Computed values

With mBEEF, we obtain for Hg1 Mg3 Se3 Te1 (space group Ima2) an energy relative to the R3m order of 3.483 meV/atom.
Calculations on Hg2Cd2S2TeSe (space group Cm) (Cm order) with DFT-PBEsol yield an energy relative to the R3m order of -12.16 meV/atom.
Calculations on Cu3 Pt1 Ru1 Ta1 (space group Cm) (Cm ordered phase, 42% dissimilar pairs) with HISS (remark: doubtful: it includes the strain energy of another functional's geometry) yield an energy relative to the R3m order of 2.060 meV/atom.
With DFT (LDA), we obtain for Ag3 Nb1 Se1 Te3 (space group Ima2) (Cm ordered phase, 42% dissimilar pairs) (remark: doubtful: it includes the strain energy of another functional's geometry) an energy relative to the R3m order of 2.330 meV/atom.
With PET-OMat-S (machine-learned potential), we obtain for Rb3TaSeTe3 (space group Cm) (Cm order with 47% unlike pairs) (remark: doubtful: the cells may differ in a second way, such as a distortion that only some of them made, so their differences needn't come from the stated change) an energy relative to the R3m order of 1.074 meV/atom.
Calculations on Ra1 S1 Sr1 Te1 (space group P2/m) (Pm ordered phase, 67% dissimilar pairs) with DFT-HSE06 yield an energy relative to the R3m order of 37.22 meV/atom.
With DFT-HSE06, we obtain for Cr1 Nb1 Ta1 Ti1 W4 (space group R-3m) (R-3m ordered phase, 0% dissimilar pairs) (remark: doubtful: it includes the strain energy of another functional's geometry) an energy relative to the R3m order of -1.157 meV/atom.
Calculations on Rb3K2CuAsP (space group R-3m) (R-3m order with 0% unlike pairs) with DFT-HSE06 yield an energy relative to the R3m order of 0.766 meV/atom.
Calculations on Bi3InSe6 (space group R-3m) (R-3m order with 0% unlike pairs) with MACE-MPA-0 (machine-learned potential) (remark: doubtful: it includes the strain energy of another functional's geometry) yield an energy relative to the R3m order of 3.648 meV/atom.
With vdW-DF-cx, we obtain for Hg1 Se2 Zn1 (space group Cm) (Pm ordered phase, 50% dissimilar pairs) (remark: doubtful: it includes the strain energy of another functional's geometry) an energy relative to the R3m order of 0.007 meV/atom.
With PET-OMAD-S+D3(BJ) (machine-learned potential), we obtain for Ba1 Ca1 Se1 Te1 (space group P21/m) (Pm ordered phase, 50% dissimilar pairs) an energy relative to the R3m order of -2.211 meV/atom.
With DFT-r2SCAN, we obtain for As1 La1 Se1 Sr1 (space group P2/m) an energy relative to the R3m order of 17.64 meV/atom.
Calculations on Ba1 O3 Sr3 (space group Ima2) with DFT-PBEsol yield an energy relative to the R3m order of 2.526 meV/atom.
With HSE06+D3(BJ), we obtain for Bi3 In1 S6 (space group R-3m) (R-3m ordered phase, 17% dissimilar pairs) (remark: doubtful: it includes the strain energy of another functional's geometry) an energy relative to the R3m order of 2.277 meV/atom.
With MACE-MPA-0+D3(BJ) (machine-learned potential), we obtain for Mo3 Se8 W1 (space group Cm) an energy relative to the R3m order of 0.108 meV/atom.
Calculations on As1 Be1 P1 Rb4 (space group P1) with DFT-r2SCAN yield an energy relative to the R3m order of 0.207 meV/atom.